First-principles data

* NbCl₅ on bare alpha-Al₂O₃(0001), non-dissociative adsorption, θ = 0.73 nm⁻²: RPBE-D3//r²SCAN+rVV10 (remark: not checked against measurements; at best metastable, as a reacted form is lower in r2SCAN+rVV10) adsorption energy E_ads (negative = exothermic) -2.59 eV